Simulation summary

With DFT (PBE), we obtain for a film with its surfaces parallel to the (100) planes of ordered Ga0.8Al0.2P (film thickness ~9 Å, {310}-oriented with respect to the parent cubic axes, In in place of the outermost Ga) an electron affinity of 3.23 eV.

Calculations on a two-dimensional crystal of ordered Mo0.5W0.5S2 with HSEsol yield an electron affinity of 4.08 eV.

With DFT (LDA), we obtain for a two-dimensional crystal of rhombohedral Sb2Se3 (R-3m, rhombohedral) (1L) an electron affinity of 4.86 eV. Experiment gives Sb2Se3 (Pnma) an electron affinity of 4.15 eV.

Calculations on a two-dimensional crystal of BiSbTe3 with DFT (PBE) (remark: doubtful) yield an electron affinity of 4.45 eV.